Calculated properties

r2SCAN meta-GGA gives MgNiPt5Au3 (space group Pmm2) a V/N of 15.5 A^3/atom.
r2SCAN meta-GGA gives ordered Ge0.5Si0.5O2 (space group P3121) a V/N of 13.0 A^3/atom.
r2SCAN+rVV10 gives a (11-20)-oriented surface of Ga5AlSb5As (space group P3m1) an ionization potential of 4.83 eV.
r2SCAN meta-GGA gives NaY3Sc4Si3Te (space group P4/nmm) a calculated density of 3.98 g/cm3, an energy above the lowest-energy combination of other phases of 52 meV per atom, an energy of cohesion of 4.59 eV per atom and a D(EF) of 0.49 per eV per atom.